Simulation summary

formula, symmetry, case, method, remark, result
"In-Ga-Zn oxide (amorphous, 4:2:3 metal atomic ratio)", -, "O atom (bonded to 3 In and 1 Zn; 3.10 Å from the defect) at interstitial H (charge -1; as H on metal; nearest metals In at 1.9 Å, In at 1.9 Å, Zn at 3.5 Å, Zn at 3.5 Å and In at 3.6 Å)", r2SCAN, "not checked against measurements; a learned potential made the glass; usually not the lowest form at this charge; includes a lasting rearrangement of the glass; without the cell's charged background, about 0.2 eV higher per unit of positive charge; with the core hole its sign may differ", initial-state chemical shift of the O 1s binding energy from its mean in the defect-free film -0.02 eV; defect-induced initial-state shift in the O 1s binding energy of the same atom -0.17 eV
cyclic surface species [CCCHCHCHCH] on the Al termination of Al3Ti(110), -, -, r²SCAN+rVV10//rev-vdW-DF2, the same calculation in rev-vdW-DF2 missed its lab check, formation energy referenced to gas-phase CH4 and H2 7.88 eV
MoSi2, I4/mmm, "self-supporting film (orientation (110), thickness 0.68 nm), slab of 3 atomic layers, ordered Cl adlayer (5.6 atoms/nm²) on the top surface, 300 K, transport along [1-1-1]", r2SCAN, not checked against measurements, ballistic conductance normalised to width 5.49 G₀/nm; specific ballistic conductance G_b/A 0.627 ×10¹⁵ S/m²; ballistic conductance per area normalized to the bulk value 4.63; ratio of electrical conductivity to that of the bulk for a common constant relaxation time 2.46; fraction of the adsorbate-free film's ballistic conductance along the same lattice direction 1.11
4H-SiC, P6_3mc, "Mg in an interstitial position (Mg_i), 4H host, defect charge +2", r2SCAN, -, distance between Mg and its 3 nearest C neighbours 2.02 angstrom; Mg–C bond-stretching stiffness for each of the 3 C atoms closest to Mg 8.2 eV/Å²; distance between Mg and its 3 nearest Si neighbours 2.24 angstrom; Mg–Si bond-stretching stiffness for each of the 3 Si atoms closest to Mg 12.4 eV/Å²; d(Mg–C) for the 4th–6th nearest C atoms 2.38 angstrom; k_stretch(Mg–C) for the 4th–6th nearest C 0.0 eV/Å²
w-AlN with 12.5% of the cation sites occupied by Mg and 12.5% by Hf (dopants in fully substituted c-axis columns), -, "Al36Mg6Hf6N48 periodic cell, no epitaxial constraint, relaxed lattice", PBEsol, -, longitudinal acoustic velocity along c (open circuit) 8.29 km/s
alpha-quartz SiO2, P3221, "C on O's site next to Ge on Si's site, charge 0, spin 1, about C1 symmetry, nucleus: O with 2 Si at 1.61 Å, 3.22 Å from the atom with the most spin", PBEsol on HSE06 geometries, -, a_iso(¹⁷O) -3.38 MHz; anisotropic ¹⁷O hyperfine coupling constant b (A∥ = a + 2b) -1.04 MHz; ¹⁷O quadrupole coupling constant -5.17 MHz; ∫(ρ↑ − ρ↓) dV over the atom's Voronoi cell 0.017 electrons
pseudomorphic W on Zr(0001), -, -, PBEsol, the same calculation in r2SCAN+rVV10 missed its lab check on wetting; a layer relaxed to another structure in this method, "film growth energy per atom for monolayer 3, referenced to the relaxed bulk metal 1.00 eV"
CuAl2, I4/mcm, "Zn diffusing by the vacancy mechanism, Al-site species + V_Al pair, chemical-potential range cut off by elemental precipitation or spontaneous vacancies, stability against other compounds not imposed", RPBE on r²SCAN geometries, the same calculation in r2SCAN missed its lab check; diffusion in real samples may be far faster, Q with thermal equilibrium vacancies (Cu-rich limit) 1.56 eV; Q with thermal equilibrium vacancies (Al-rich limit) 1.78 eV
gaseous GaEtCl2, -, name: dichloro(ethyl)gallium, ωB97X-D3(BJ), -, zero-point energy 1.853 eV
gaseous Si(CH2SiMe3)(OMe)3, -, name: trimethoxy(trimethylsilylmethyl)silane, ωB97X-D3(BJ), -, largest O-Si-O angle (at the central atom) 111 degrees
V2N, P-31m, "Ru diffusing by the vacancy mechanism, on the V sublattice, in a pair with one V vacancy", optB86b-vdW on r²SCAN geometries, not checked against measurements; a lower path may be missing; activation energies built on it missed their lab check, "migration barrier within the (001) plane 2.63 eV; upper bound on the migration barrier for three-dimensional diffusion 3.37 eV; E_saddle,max (solute hops) − E_min (solute–vacancy pair) 2.59 eV"
bond-breaking step that turns adsorbed Al(CH3)I2 into adsorbed Al(CH3)I plus iodine adatom on Al/Sc-terminated Al3Sc(111), -, -, r²SCAN+rVV10//rev-vdW-DF2, this method puts whole depositions too far uphill, "surface reaction energy ΔE, each adsorbate in its own cell -0.20 eV"
aqueous cleavage of the Si-B bond of SiH2(OH)-BH3⁻ (a cluster model of boron-doped silicon) by HF, -, "3 more waters included explicitly, 1 mol dm⁻³ etchant, proceeds directly with no adduct", PBE0-D3(BJ)/SMD//B3LYP-D4, this method missed its lab check; the change with temperature is unreliable, "log₁₀(k_TST/s⁻¹) per bond (80 °C, [etchant] = 1 M) 0.7"
gaseous InH2(NEt2)⁺, -, "doublet, cation of: (diethylamido)dihydridoindium", ωB97X-D3(BJ), -, zero-point energy 4.085 eV
W segregated at the Σ5 (210)[001] symmetric tilt grain boundary in fcc Cu, -, one solute per 0.86 nm² of boundary area, r2SCAN, only its sign was checked against measurements, "change in Griffith work of interfacial separation per solute atom (Rice-Wang, negative if embrittling), solute at the energetically preferred site on either fracture surface -0.14 eV; areal change in separation energy caused by the solute, for the most favorable site on either fracture surface -0.03 J/m²"
the gas-phase ion-pair formation e⁻ + GaMe2(NSi2H6) → GaMe2⁺ + NSi2H6⁻ + e⁻, -, -, ωB97M-V//ωB97X-D3(BJ), not checked against measurements, reaction threshold energy from thermochemistry at 0 K 7.20 eV
the gas-phase ion-pair formation e⁻ + SiH(OEt)2 → Si(OEt)2⁺ + H⁻ + e⁻, -, -, r²SCAN-D4//ωB97X-D3(BJ), not checked against measurements, reaction threshold energy from thermochemistry at 0 K 9.26 eV
gas-phase dissociative electron attachment e⁻ + GaH2(SMe) → GaH(SMe)⁻ + H, -, -, B2GP-PLYP-D3(BJ)//ωB97X-D3(BJ), not checked against measurements, reaction threshold energy from thermochemistry at 0 K 1.63 eV
one Mo atom on suspended single-layer 1H-WSe2 with a pair of neighbouring V_Se in the upper face, -, -, RPBE on r²SCAN+rVV10 geometries, "not checked against measurements; the top is a crossing of two electronic states; from below, a trap on the path costs more to leave; assumes that the spin changes freely", "permeation barrier through the sheet from the upper side, relative to the adsorption site where the atom lands 3.44 eV; bottom-to-top penetration barrier (E_b) from the as-landed adsorbed state 0.09 eV"
interstitial O in a stack of amorphous Al2O3 between W(110) electrodes with 6.2 more O per nm², -, "1.4 Å from the electrode's outer plane at interface 1, 8.8×10¹³ per cm²", HSE06, one site in one model; not checked against measurements, "formation energy at the metal gate Fermi level, chemical potential from O2 molecules -4.18 eV"
gas-phase ion-pair formation e⁻ + BMe2(O2CH) → BMe(O2CH)⁺ + CH3⁻ + e⁻, -, -, PBE0-D3(BJ)//ωB97X-D3(BJ), not checked against measurements, reaction threshold energy from thermochemistry at 0 K 10.60 eV
"interstitial metal atom, Ga, in organosilicate low-k dielectric (SiCOH) with [CH3]/[Si] = 2/3", -, mean over the most stable site of each cell, r²SCAN+rVV10 on r²SCAN geometries, not checked against measurements; the glass is a bond-switching model, (+1/0) level relative to the valence band maximum 4.35 eV
polar Pca2₁ Hf0.5Zr0.5O2 containing Fe on 18.8% of cation sites together with compensating O-site vacancies on 4.69% of O sites, -, "0 GPa, Hf13Zr13Fe6O61 quasirandom supercell, single configuration", HSE06, an electronic state is unsure, "ε_r^S (static, mean) 24.1; static dielectric constant for E ∥ a (long axis), clamped cell 21.6; static dielectric constant along b at fixed strain 25.3; low-frequency dielectric constant along [001], the polar axis, at constant strain 25.4"
adsorbate-free (0001) surface of the α polymorph of Al2O3, -, "band of the Hf-Cl stretch of Cl bonded to Hf (one mode per cell) at the reacting site after the step HfCl4 → HfCl3* + Cl*, computational cell 1.4 nm² in area", PBEsol, "such values missed their lab check in r2SCAN+rVV10; the product may have lower forms; less sure, as it couples to atoms that were held", harmonic vibrational frequency 375 cm-1
reaction AlCpI2* → AlCpI* + I* on Al-terminated γ-TiAl(110), -, -, harmonic transition-state theory on r²SCAN+rVV10//rev-vdW-DF2, "the same calculation in rev-vdW-DF2 missed its lab check on barriers; the barrier may be too low, as DFT didn't follow the whole path; the slab's lower magnetic state isn't used", "lg(k_fwd/s⁻¹) at 200 °C 3.4; lg(k_fwd/s⁻¹) at 300 °C 5.1; lg(k_fwd/s⁻¹) at 400 °C 6.2; log10 of the reverse rate constant in s⁻¹ at 300 °C, per site at unit coverages 2.3; log10 of the reactive sticking probability at 300 °C 0.0"
InN, P6_3mc, "(11-20) PSF, R = 1/2[1-101], 30 Å between successive fault planes", HSE06 on r²SCAN geometries, not checked against measurements, theoretical band gap of the perfect crystal 0.675 eV
gas-phase reaction SePh2 → SePh + Ph, -, -, a collision-limit estimate on PBE0-D3(BJ), not checked against measurements, "log10(k∞,max/s⁻¹) at 200 °C -13.9; log10(k∞,max/s⁻¹) at 300 °C -8.1; log10(k∞,max/s⁻¹) at 400 °C -4.0"
RhSi, Pnma, "(102) slab, outer planes as cut: Si/Rh/Si/RhSi at depths of 0.0/0.3/0.4/0.8 Å, axes: 5.6 × 3.1 × 6.4 Å", r²SCAN+rVV10//rev-vdW-DF2, not checked against measurements, surface formation energy (at mid-range chemical potentials) 2.43 J/m²
gas-phase dissociative ionization e⁻ + PMe2(NHtBu) → PMe(NHtBu)⁺ + CH3 + 2 e⁻, -, -, r²SCAN-D4//ωB97X-D3(BJ), not checked against measurements, reaction threshold energy from thermochemistry at 0 K 8.88 eV
amorphous In-Ga-Zn oxide (In:Ga:Zn = 10:1:1), -, "O atom (bonded to 2 In and 1 Zn at 1.87 to 2.32 Å), defect-free, quenched sample 1", r2SCAN, such values missed their lab check; a learned potential made the glass, C_Q(¹⁷O) 5.26 MHz; quadrupolar asymmetry parameter η_Q 0.62
elementary step *Al(N(CH3)2)I → *Al(N(CH3)2) + *I on the Al termination of Al3Ta(110), -, -, r²SCAN+rVV10//rev-vdW-DF2, this method puts whole depositions too far uphill, "surface reaction energy ΔE, each adsorbate in its own cell 0.79 eV"
gaseous AlH(nBu), -, name: butylhydridoaluminium, binary-encounter-Bethe (BEB) theory on Hartree-Fock orbitals with an ωB97M-V threshold, not checked against measurements, electron-impact total ionization cross section (TICS) at 50 eV 14.2 Å²; electron-impact total ionization cross section (TICS) at 70 eV 14.7 Å²; electron-impact total ionization cross section (TICS) at 100 eV 13.9 Å²; electron-impact total ionization cross section (TICS) at 200 eV 10.7 Å²; electron-impact total ionization cross section (TICS) at 500 eV 6.10 Å²; electron-impact total ionization cross section (TICS) at 1000 eV 3.66 Å²